DFT results

## LaPt in #63, cell edges ordered a < c < b
r2SCAN + Boltzmann transport with electron-phonon scattering results
remark: this method missed its lab check
ρ_ph along the a axis at 295 K: 19.5 μΩ-cm
electrical resistivity due to phonon scattering at 295 K, current along b: 25.4 μΩ-cm
electron-phonon resistivity at 295 K along [001]: 14.0 μΩ-cm
phonon-limited ρ (295 K, from direction-averaged σ): 18.5 μΩ-cm
EMFP at 295 K (ρλ product / phonon-limited resistivity): 5.97 nm

## D0a MoNi₃, axes labelled so that a is shorter than b
r2SCAN + spin-orbit coupling + Boltzmann transport results
remark: the same calculation in r2SCAN missed its lab check
ρ_ph along the a axis at 295 K: 48.7 μΩ-cm
electrical resistivity due to phonon scattering at 295 K, current along b: 10.2 μΩ-cm
electron-phonon resistivity at 295 K along [001]: 62.7 μΩ-cm
phonon-limited electrical resistivity at 295 K, averaged over directions: 22.3 μΩ-cm